crystal  symmetry  system  functional  avg. transverse strain ε_T [%]
B₂NP  R3m, No. 160  +2.4% uniaxial strain along [0001]  GGA-PBEsol  -0.357
Ti3Nb2CN4  R3m  -2% uniaxial strain along [0001]  GGA-PBEsol  0.669
TiNbAlC  P3̄m1, No. 164  +2.4% uniaxial strain along [1-100]  LDA  -0.518
matlockite-type BaFCl  P4/nmm  +0.5% uniaxial strain along [110]  GGA-PBE  -0.154
SrCaRu₂O₆  I4̄2m, No. 121  -3% uniaxial strain along [110]  GGA-PBEsol  0.745
Ba₂ZrTiO₆  P4/mmm, No. 123  +1% uniaxial strain along [001]  GGA-PBEsol  -0.224
Ta2TiC3  P-3m1  -2.4% uniaxial strain along [0001]  GGA-PBE  0.591
VSn₂  P6₄22, No. 181  +1.2% uniaxial strain along [0001]  GGA-PBEsol  -0.269